Calculated properties

With rev-vdW-DF2, we obtain for LaSn2Sb (#123) a formation energy from the elements of -0.65 eV atom⁻¹. With r²SCAN, we obtain for Pb4Be2S3Se3 (#12) a formation energy from the elements of -0.62 eV atom⁻¹. Calculations on Sr2Au4ZnGaIn2 (#21) with GGA-PBEsol yield a formation energy from the elements of -0.53 eV atom⁻¹. With GGA-PBEsol, we obtain for PbSi4C5 (#44) a formation energy from the elements of 0.15 eV atom⁻¹. Calculations on SrMgAg5 (#119) with optB88-vdW (remark: doubtful: it includes the strain energy of another functional's geometry) yield a formation energy from the elements of -0.24 eV atom⁻¹. Calculations on ZnGa2 (#225) with mBEEF yield a formation energy from the elements of 0.00 eV atom⁻¹. With r²SCAN, we obtain for Mg2LaTaO6 (P21/c) a formation energy from the elements of -3.14 eV atom⁻¹. Calculations on TiCuPtAl (#216) with r²SCAN yield a formation energy from the elements of -0.78 eV atom⁻¹.